DFT results

Compound; Case; Functional; Remark; Lattice thermal conductivity at 200 K [W/(m K)]; Lattice thermal conductivity at 400 K [W/(m K)]; Lattice thermal conductivity at 600 K [W/(m K)]
3C-SiC; niobium on the silicon site (Nb_Si), +1 charge state, 1 × 10²⁰ defects per cm³, excluding phonon scattering by free carriers; HSE06 (partly with r²SCAN force constants) + T-matrix and Boltzmann transport; "the same calculation in r2SCAN missed its lab check on dopants that give free carriers; the defect's scattering is probably a little low; may not be converged in the phonon mesh; from a small supercell, whose images affect the defect strongly"; 291; 173; 126